compound, case, theory, remark, result
amorphous indium-zinc oxide (1:2 In:Zn), "O atom (bonded to 2 In and 2 Zn; 3.29 Å from the defect) at an O vacancy with one H 2.6 Å away (charge -1; as H on metal; the missing O was bonded to 2 In and 1 Zn; the metals nearest to the vacant site are Zn at 1.7 Å, In at 1.7 Å, In at 1.9 Å, In at 3.2 Å and Zn at 3.7 Å)", LAK on r²SCAN geometries, "such values missed their lab check; a learned potential made the glass; metals trap two of the electrons, and in HSE06 such forms are almost never as stable as charge +1", C_Q(¹⁷O) 1.14 MHz
amorphous In-Ga oxide (In:Ga = 1:2), "O atom (bonded to 1 In and 2 Ga; 2.54 Å from the defect) at an O vacancy holding two H (charge 0; as two H on metals; the missing O was bonded to 2 In and 1 Ga; nearest metals Ga at 1.9 Å, Ga at 2.7 Å, In at 2.9 Å, Ga at 3.2 Å and In at 3.3 Å)", DFT (r2SCAN), such values missed their lab check; a learned potential made the glass, C_Q(¹⁷O) 6.33 MHz; asymmetry ηQ of the quadrupole coupling tensor 0.16
"In-Ga-Zn oxide (amorphous, 2:1:2 metal atomic ratio)", "O atom (bonded to 2 In, 1 Ga and 1 Zn at 1.91 to 2.30 Å), quenched structure 7, no defects", DFT (r2SCAN), such values missed their lab check; a learned potential made the glass, C_Q(¹⁷O) 2.82 MHz; asymmetry ηQ of the quadrupole coupling tensor 0.04
a-InGaZnO4 cooled at a rate of 270 × 10¹² K/s, "O atom (bonded to 3 In; 2.24 Å from the defect) at an O vacancy with one H 4.0 Å away (charge -1; as H on metal; the missing O was bonded to 2 In and 1 Ga; the metals nearest to the vacant site are Zn at 1.7 Å, In at 2.0 Å, In at 2.5 Å, Zn at 3.0 Å and Ga at 3.5 Å)", DFT (r2SCAN), "such values missed their lab check; a learned potential made the glass; it may ionize in a larger cell; metals trap two of the electrons, and in HSE06 such forms are almost never as stable as charge +1", C_Q(¹⁷O) 5.59 MHz; asymmetry ηQ of the quadrupole coupling tensor 0.25
"In-Ga-Zn oxide (amorphous, 1:4:1 metal atomic ratio)", "O atom (bonded to 1 In, 2 Ga and 1 Zn; 3.23 Å from the defect) at interstitial H (charge -1; as a hydroxyl; nearest metals Ga at 2.4 Å, In at 2.7 Å, Ga at 3.0 Å, Ga at 3.3 Å and Ga at 3.4 Å)", HSE06 on r²SCAN geometries, "such values missed their lab check; a learned potential made the glass; metals trap two of the electrons, and in HSE06 such forms are almost never as stable as charge +1; includes a lasting rearrangement of the glass", C_Q(¹⁷O) -1.62 MHz
amorphous In-Ga oxide (In:Ga = 1:5), "O atom (bonded to 3 Ga; 2.46 Å from the defect) at interstitial H (charge -1; as a hydroxyl; nearest metals Ga at 2.4 Å, Ga at 2.5 Å, Ga at 2.5 Å, Ga at 2.7 Å and Ga at 2.8 Å)", HSE06 on r²SCAN geometries, "such values missed their lab check; a learned potential made the glass; metals trap two of the electrons, and in HSE06 such forms are almost never as stable as charge +1", C_Q(¹⁷O) 4.19 MHz
amorphous gallium-zinc oxide (2:1 Ga:Zn), "O atom (bonded to 1 Ga and 2 Zn; 2.84 Å from the defect) at an O vacancy holding one H (charge +1; as H on metal; the missing O was bonded to 2 Ga and 1 Zn; nearest metals Ga at 1.9 Å, Zn at 2.0 Å, Ga at 2.5 Å, Ga at 2.5 Å and Zn at 3.5 Å)", HSE06 on r²SCAN geometries, such values missed their lab check; a learned potential made the glass; includes a lasting rearrangement of the glass, C_Q(¹⁷O) -4.15 MHz
amorphous indium-zinc oxide (1:3 In:Zn), "O atom (bonded to 1 In and 3 Zn at 1.85 to 2.13 Å), quenched structure 6, no defects", DFT (r2SCAN), such values missed their lab check; a learned potential made the glass, C_Q(¹⁷O) 2.77 MHz; asymmetry ηQ of the quadrupole coupling tensor 0.65
amorphous In-Ga-Zn oxide (In:Ga:Zn = 2:1:1), "O atom (bonded to 2 In and 2 Ga; 3.99 Å from the defect) at an O vacancy with one H 2.9 Å away (charge -1; as H on metal; the missing O was bonded to 2 In, 1 Ga and 1 Zn; the metals nearest to the vacant site are Ga at 1.6 Å, In at 1.9 Å, Zn at 2.3 Å, In at 2.3 Å and Zn at 3.0 Å)", LAK on r²SCAN geometries, "such values missed their lab check; a learned potential made the glass; it may ionize in a larger cell; metals trap two of the electrons, and in HSE06 such forms are almost never as stable as charge +1", C_Q(¹⁷O) -2.92 MHz
amorphous indium-gallium oxide (1:1 In:Ga), "O atom (bonded to 1 In and 2 Ga; to 1 In and 3 Ga without the defect; 3.82 Å from the defect) at interstitial H (charge -1; as a hydroxyl; nearest metals Ga at 2.4 Å, In at 2.5 Å, In at 2.6 Å, Ga at 2.6 Å and Ga at 2.8 Å)", DFT (r2SCAN), "such values missed their lab check; a learned potential made the glass; it may ionize in a larger cell; metals trap two of the electrons, and in HSE06 such forms are almost never as stable as charge +1; includes a lasting rearrangement of the glass", C_Q(¹⁷O) 5.03 MHz; asymmetry ηQ of the quadrupole coupling tensor 0.09
"In-Ga-Zn oxide (amorphous, 5:1:6 metal atomic ratio)", "O atom (bonded to 4 Zn; 3.86 Å from the defect) at an O vacancy (charge 0; the missing O was bonded to 1 In, 1 Ga and 2 Zn; nearest metals Ga at 1.4 Å, Zn at 1.6 Å, Zn at 1.7 Å, In at 2.7 Å and Zn at 3.3 Å)", LAK on r²SCAN geometries, "such values missed their lab check; a learned potential made the glass; the sign means little, as η is near 1", C_Q(¹⁷O) 1.51 MHz
amorphous indium-zinc oxide (2:1 In:Zn), "O atom (bonded to 3 In and 1 Zn; 2.88 Å from the defect) at an O vacancy holding one H (charge +1; as H on metal; the missing O was bonded to 2 In and 2 Zn; nearest metals Zn at 2.2 Å, Zn at 2.3 Å, In at 2.3 Å, In at 2.6 Å and In at 3.0 Å)", DFT (r2SCAN), such values missed their lab check; a learned potential made the glass, C_Q(¹⁷O) -3.68 MHz; asymmetry ηQ of the quadrupole coupling tensor 0.70
amorphous In-Ga-Zn oxide (In:Ga:Zn = 3:1:1), "O atom (bonded to 2 In and 1 Ga; 3.98 Å from the defect) at an O vacancy with one H 2.8 Å away (charge -1; as H on metal; the missing O was bonded to 3 In and 1 Ga; the metals nearest to the vacant site are Ga at 1.4 Å, In at 2.0 Å, In at 2.5 Å, In at 3.6 Å and Ga at 3.9 Å)", HSE06 on r²SCAN geometries, "such values missed their lab check; a learned potential made the glass; metals trap two of the electrons, and in HSE06 such forms are almost never as stable as charge +1", C_Q(¹⁷O) -3.09 MHz
amorphous In-Ga oxide (In:Ga = 2:1), "O atom (bonded to 2 In and 1 Ga; 3.11 Å from the defect) at an O vacancy holding one H (charge -1; as H on metal; the missing O was bonded to 1 In and 2 Ga; nearest metals Ga at 1.7 Å, Ga at 1.9 Å, In at 1.9 Å, In at 3.2 Å and In at 3.3 Å)", LAK on r²SCAN geometries, "such values missed their lab check; a learned potential made the glass; it may ionize in a larger cell; metals trap two of the electrons, and in HSE06 such forms are almost never as stable as charge +1", C_Q(¹⁷O) 4.30 MHz
amorphous indium-zinc oxide (1:5 In:Zn), "O atom (bonded to 4 Zn at 1.97 to 1.99 Å), quenched structure 3, no defects", DFT (r2SCAN), such values missed their lab check; a learned potential made the glass, C_Q(¹⁷O) 1.13 MHz; asymmetry ηQ of the quadrupole coupling tensor 0.78
"In-Ga-Zn oxide (amorphous, 1:3:6 metal atomic ratio)", "O atom (bonded to 1 Ga and 2 Zn; 1.56 Å from the defect) at interstitial H (charge -1; as a hydroxyl; nearest metals Zn at 2.3 Å, Zn at 2.4 Å, Ga at 2.6 Å, Zn at 2.6 Å and In at 3.0 Å)", DFT (r2SCAN), "such values missed their lab check; a learned potential made the glass; metals trap two of the electrons, and in HSE06 such forms are almost never as stable as charge +1; includes a lasting rearrangement of the glass", C_Q(¹⁷O) 3.67 MHz; asymmetry ηQ of the quadrupole coupling tensor 0.83